Computed values

organosilicate glass (SiCOH) with two methyl groups to three Si by r2SCAN on r2SCAN+rVV10 cells (remark: the glass is a bond-switching model) -> static dielectric constant 3.08, electronic dielectric constant 2.09
TiO2 (amorphous) by r2SCAN on r2SCAN+rVV10 cells (remark: a learned potential made the glass) -> static dielectric constant 33.00, electronic dielectric constant 5.44
La2Hf2O7 (amorphous) by r2SCAN on r2SCAN+rVV10 cells (remark: a learned potential made the glass) -> static dielectric constant 21.91, electronic dielectric constant 4.13